Computed values

formula	symmetry	theory	result
Cu6NbVSe8	P-42m, no. 111	HSE06 hybrid DFT	calculated Eg (with SOC) 1.80 eV
Na2RhH2F8	C2/m, no. 12	r2SCAN meta-GGA	absolute difference between majority- and minority-spin VBM energies 0.29 eV; opposite-spin CBM relative to the overall CBM 1.93 eV
MgZrZn2	P4/mmm, no. 123	r2SCAN meta-GGA	resistivity–mean free path product along the worst axis 14.8 ×10⁻¹⁶ Ω m²
TbB3O6 (terbium metaborate)	C2/c, no. 15	r2SCAN meta-GGA	mean Tb Bader volume 13.3 Å3; mean B Bader volume 1.3 Å3; mean O Bader volume 13.1 Å3
SrScPt2Zn2	P-3m1, no. 164	r2SCAN meta-GGA	bulk modulus B0 78 GPa
FeCo4Al	C2/m, no. 12	r2SCAN meta-GGA	3d orbital population per Fe atom (occupied states) 6.7; band center ε_3d − EF of occupied Fe states -3.31 eV; 3d orbital population per Co atom (occupied states) 7.8; band center ε_3d − EF of occupied Co states -2.91 eV; 3p orbital population per Al atom (occupied states) 2.7; band center ε_3p − EF of occupied Al states -4.29 eV
Ba2TeS	P63/mmc, no. 194	r²SCAN+rVV10	electron eff. mass (ab plane) 0.49 m_0; electron effective mass along the c axis 0.62 m_0
BiNF3	C2/c	r2SCAN meta-GGA	calculated direct band gap with SOC 4.96 eV